According to r2SCAN ΔSCF on r2SCAN+rVV10 geometries, a surface Co atom (bonded to 9 Co, and to O and Cl of the adsorbate; 0.2 Å above the adsorbate-free surface's top heavy atom) beside intact adsorbed MoOCl4 on bare Co(0001) surface (coverage 1.19 per nm²) (remark: its lab check passed, but had no case like this; at best metastable, as a reacted form is lower; about the mean of a spin-split line) has a core-level Co 2p3/2 binding-energy shift (relative to the substrate's own line) of -0.11 eV, an initial-state part of the Co 2p3/2 shift (relative to the substrate's own line) of -0.17 eV and a final-state (screening) part of the Co 2p3/2 shift (relative to the substrate's own line) of 0.06 eV.